Ge₃Si₅ (P3m1) by GGA-PBE => atomic volume 21.7 Å3/atom
Mg₄SeTe₃ (P-6m2) by GGA-PBEsol => calculated Eg (direct) 1.516 eV
Ga₈Se₅S₃ (P3m1) by PBE+D3 => me* 0.18 m_e
CsCl-type LiAu (Pm-3m) by r2SCAN+rVV10 => N(E) within ~0.2 eV of EF 0.222 states/eV per atom